Computed values

ZnCdO$_2$ in P3m1, point defect In$_{\mathrm{Zn}}$, site fraction 1/9 / PBE+D3(BJ) / calculated energy separation between the highest filled and lowest empty states: 0.000 eV
Li4NF in I41/a, neutral F vacancy, 24-atom cell / PBE+D3(BJ) / calculated energy separation between the highest filled and lowest empty states: 0.128 eV
Mo2S2SeTe in P3m1, Br substituting for Se, 1 in 4 / PBE+D3(BJ) / calculated energy separation between the highest filled and lowest empty states: 0.000 eV
InMn$_2$LiTe$_4$ in I$\bar{4}$2m, neutral point defect In$_{\mathrm{Mn}}$, 32-atom simulation cell / HSEsol (remark: doubtful: the step to a band edge, which was taken from another method's bands, may not hold here) / calculated energy separation between the highest filled and lowest empty states: 0.042 eV
GeSb$_2$Se$_4$ in R3m, point defect I$_{\mathrm{Se}}$ (next to 6 Sb), 25% I substitution / mBJ / calculated energy separation between the highest filled and lowest empty states: 0.000 eV
Sn$_3$Ge$_3$N$_8$ in R$\bar{3}$m, point defect In$_{\mathrm{Ge}}$ (4-fold site), site fraction 1/6 / DFT (LDA) / calculated energy separation between the highest filled and lowest empty states: 0.000 eV
KTlCr2F6 in Fm-3m, Pb substituting for Tl, 1 in 4 / RPBE / calculated energy separation between the highest filled and lowest empty states: 0.000 eV
Al$_2$GaN$_3$ in P3m1, neutral point defect v$_{\mathrm{N}}$ (site 4 of 6), 48-atom simulation cell / PBEsol+D3 / calculated energy separation between the highest filled and lowest empty states: 0.000 eV
ScGeBiTe4 in R3m, Ti substituting for Sc, 1 in 4 / DFT-HSE06 / calculated energy separation between the highest filled and lowest empty states: 0.000 eV / cell spin magnetic moment: 1 Bohr magnetons / maximum spin magnetic moment on a single atom: 0.986 Bohr magnetons
Si$_5$CGe$_4$ in Cm, neutral point defect Ge$_{\mathrm{i}}$, 30-atom simulation cell / PBE+D3(BJ) (remark: doubtful) / calculated energy separation between the highest filled and lowest empty states: 0.000 eV
Ga$_2$In$_2$As$_3$Sb in P3m1 / DFT (LDA) (remark: doubtful) / calculated energy separation between the highest filled and lowest empty states: 0.027 eV
HfSTe, isolated sheet, +2% in-plane biaxial strain / DFT-PBE / calculated energy separation between the highest filled and lowest empty states: 0.186 eV
In3GaSe3S in P3m1 / DFT (LDA) / calculated energy separation between the highest filled and lowest empty states: 0.170 eV
Ga$_2$InNAs$_2$ in P3m1, neutral point defect In$_{\mathrm{Ga}}$ (next to 4 As), 24-atom simulation cell / DFT-PBE / calculated energy separation between the highest filled and lowest empty states: 0.000 eV
barium hexaboride in Pm$\bar{3}$m, point defect Sr$_{\mathrm{Ba}}$, site fraction 1/4 / DFT-r2SCAN / calculated energy separation between the highest filled and lowest empty states: 0.046 eV
sodium manganese dioxide in P2/c, neutral point defect v$_{\mathrm{Mn}}$, 32-atom simulation cell / DFT-PBE / calculated energy separation between the highest filled and lowest empty states: 0.000 eV
ScYN$_2$ in C2/m, point defect C$_{\mathrm{N}}$ (next to 3 Sc and 3 Y), 16.7% C substitution / DFT-r2SCAN / calculated energy separation between the highest filled and lowest empty states: 0.000 eV
Ga$_2$In$_2$STe$_3$ in P3m1, point defect Mg$_{\mathrm{In}}$ (next to 1 In and 3 S), 12.5% Mg substitution / DFT (LDA) / calculated energy separation between the highest filled and lowest empty states: 0.000 eV
Mg2Pb4S5Se in P3m1, Sb substituting for Pb (site 2 of 4), 1 in 12 / DFT-PBE / calculated energy separation between the highest filled and lowest empty states: 0.000 eV
Ge$_3$Si in Cm, point defect Bi$_{\mathrm{Ge}}$ (site 9 of 9), site fraction 1/27 / DFT-r2SCAN / calculated energy separation between the highest filled and lowest empty states: 0.000 eV
In$_2$AsSb in P3m1 / DFT-r2SCAN / calculated energy separation between the highest filled and lowest empty states: 0.000 eV
In$_4$AsN$_3$ in P$\bar{4}$3m / DFT-PBEsol / calculated energy separation between the highest filled and lowest empty states: 0.000 eV
Ge7Si in P3m1, Ga substituting for Ge (site 2 of 7), 3.57% Ga / optB88-vdW / calculated energy separation between the highest filled and lowest empty states: 0.000 eV
BiSb$_3$SeTe$_5$ in Cm / revPBE+D3(BJ) / calculated energy separation between the highest filled and lowest empty states: 0.108 eV